DFT results

At the a mean-field microkinetic model on optB88-vdW//rev-vdW-DF2 (worse than guessing on published processes) level, thermal ALD of rhodium on Rh(111) with RhH(PF₃)₄ as the precursor, followed by HI and then H₂ (doses: 10 Pa for 2 s then 100 Pa for 10 s then 100 Pa for 10 s, with 5 s purges) (remark: this model missed its lab check; unlimited, CVD-like growth from an endless supply of gas, with solid Rh2P favoured) shows a net Rh growth per cycle (100 °C) of 0.26 atoms/nm².